isolated Mg⁰–Hf⁰ atom pair, lowest-lying state found, measured from the free-atom dissociation limit by scalar-relativistic r2SCAN (remark: not checked against measurements) -> interaction energy at a separation of 0.25 Å 8232.0 eV, interaction energy at a separation of 0.3 Å 5236.5 eV, interaction energy at a separation of 0.35 Å 3473.3 eV, interaction energy at a separation of 0.4 Å 2404.0 eV, interaction energy at a separation of 0.45 Å 1716.8 eV, interaction energy at a separation of 0.5 Å 1248.0 eV